[r2SCAN] Ca3Y3Ni4 (Amm2): formation energy = -0.1 eV per atom
[r2SCAN] Ba3Bi2O8 (R-3m): elastic constant (C11) = 87.3 GPa, elastic constant (C12) = 37.9 GPa, elastic constant (C13) = 56.8 GPa, elastic constant (C33) = 170 GPa, elastic constant (C44) = 12.8 GPa, elastic constant (C14) = -3.7 GPa
[r²SCAN+rVV10] BaCl2 (P-62m): mean Bader charge (Ba) = 1.61 e, mean Bader charge (Cl) = -0.81 e
[r²SCAN+U] Cs4Co3F10 (P-1): bulk over shear modulus = 2.38, longitudinal sound speed = 3.51 km/s, transverse sound speed = 1.82 km/s, mean sound speed = 2.04 km/s, Debye temperature = 230 K, minimum lattice thermal conductivity = 0.57 W/(m K)
[r2SCAN] Sr2PdZnN (P2_1/m): permittivity at 633 nm (ε1) = 6.5, permittivity at 633 nm (ε2) = 8.9
[r2SCAN] Rb4Ag3F10 (I4/mmm): states at the Fermi level = 0.24 per eV per atom
[r2SCAN] Y3ScRu4 (P4/mmm): interband ε2 (3 eV) = 9.4, interband ε2 (5 eV) = 11
[r²SCAN+rVV10] SnBr4 (P2_1/c): mean Bader basin volume (Sn) = 18.4 Å³, mean Bader basin volume (Br) = 39.6 Å³
[r2SCAN] batisite (Na2BaTi2Si4O14) (Ima2): mean Bader charge (Na) = 0.90 e, mean Bader charge (Ba) = 1.66 e, mean Bader charge (Ti) = 2.34 e, mean Bader charge (Si) = 3.34 e, mean Bader charge (O) = -1.54 e
[HSE06] C2H4N8O2Rb2 (P2_1/c): calculated least direct gap = 5.69 eV, calculated band gap with spin-orbit coupling = 5.34 eV
[r2SCAN] Ho2Ni2Al (Immm): interband ε2 (0.5 eV) = 68, interband ε2 (0.75 eV) = 47, interband ε2 (1 eV) = 35, interband ε2 (1.25 eV) = 30, interband ε2 (1.5 eV) = 22, interband ε2 (2 eV) = 18
[r2SCAN] Sc2RuGe2 (C2/m): states at the Fermi level = 0.56 per eV per atom